We ran r²SCAN+D3(BJ) on WSTe (Pm) (-3% uniaxial strain along [010]) and found that its longest W bond length in the first coordination shell is 2.905 angstrom and its average Poisson strain is 0.903 %. We ran r²SCAN+D3(BJ) on WReS4 (P21/m) (at 2 GPa) and found that its longest W bond length in the first coordination shell is 2.750 angstrom and its ΔV/V_0 is -3.992 %. When TaNbW2C4 (tantalum niobium tungsten carbide) (P2/m, No. 10) ((100)-plane biaxial strain: +0.5%) is calculated with r²SCAN, the longest W bond length in the first coordination shell is 2.205 angstrom and the relative change in the (100) interplanar spacing is -0.425 %. We ran GGA-PBE on intermetallic TiW (Cmmm, No. 65) ((010)-plane biaxial strain: +1.6%) and found that its longest W bond length in the first coordination shell is 2.792 angstrom and its relative change in the (010) interplanar spacing is -1.397 %. We ran PBE+D3(BJ) on WMoSe2Te2 (Imm2, No. 44) and found that its longest W bond length in the first coordination shell is 2.723 angstrom. We ran r²SCAN+D3(BJ) on WNb2ReS8 (tungsten niobium rhenium sulfide) (Pmm2, No. 25) ((001)-plane biaxial strain: -1%) and found that its longest W bond length in the first coordination shell is 2.406 angstrom and its relative change in the (001) interplanar spacing is 0.293 %. We ran GGA-PBE on intermetallic FeWSn2 (P2_1, No. 4) ((010)-plane biaxial strain: +2.4%) and found that its longest W bond length in the first coordination shell is 3.107 angstrom and its relative change in the (010) interplanar spacing is -1.837 %. We ran GGA-PBEsol on W2MoSi6 (tungsten molybdenum silicide) (C222, No. 21) ((001)-plane biaxial strain: +2%) and found that its longest W bond length in the first coordination shell is 2.718 angstrom and its relative change in the (001) interplanar spacing is -1.226 %. We ran GGA-PBE on TiWO4 (Cmmm) (-1.2% biaxial strain in the (001) plane) and found that its longest W bond length in the first coordination shell is 2.027 angstrom and its relative change in the (001) interplanar spacing is 1.088 %. We ran PBE+D3(BJ) on NbW3S7Se (Cm, No. 8) (+1% uniaxial deformation along [100]) and found that its longest W bond length in the first coordination shell is 2.542 angstrom and its average Poisson strain is -0.089 %. We ran r²SCAN on WMoC2 (Pmm2) (+0.8% uniaxial strain along [010]) and found that its longest W bond length in the first coordination shell is 2.202 angstrom and its average Poisson strain is -0.174 %. When WMo3S8 (tungsten molybdenum sulfide) (Cm, No. 8) (-1% uniaxial deformation along [010]) is calculated with PBE+D3(BJ), the longest W bond length in the first coordination shell is 2.403 angstrom and the average Poisson strain is 0.214 %. We ran GGA-PBEsol on Na6SiWO8 (P2) (-1% biaxial strain in the (100) plane) and found that its longest W bond length in the first coordination shell is 1.877 angstrom and its relative change in the (100) interplanar spacing is 0.520 %. When W3MoSi8 (tungsten molybdenum silicide) (C2/m, No. 12) (external pressure of 10 GPa) is calculated with GGA-PBEsol, the longest W bond length in the first coordination shell is 2.588 angstrom and the ΔV/V_0 is -3.938 %. When raspite-type lead tungsten oxide (-0.5% uniaxial deformation along [100]) is calculated with GGA-PBE, the longest W bond length in the first coordination shell is 2.255 angstrom and the average Poisson strain is 0.152 %. When WMoN2 (tungsten molybdenum nitride) (C2/m, No. 12) (-1% uniaxial deformation along [010]) is calculated with GGA-PBE, the longest W bond length in the first coordination shell is 2.197 angstrom and the average Poisson strain is 0.247 %.